DFT results

We ran HSE06@PBE on Cd3Mg2O8Sn3 [C2] and found that its computed Eg is 1.45 eV. We ran PBEsol on C5Nb4Ti4 [Cm] and found that its unit-cell edge length a is 10.56 angstrom, its unit-cell edge length b is 6.150 angstrom, its lattice parameter c is 6.114 angstrom, its density is 6.348 g cm⁻³, its mean nearest-neighbour (NN) spacing is 2.122 angstrom and its conventional unit cell angle β is 124.8 degrees.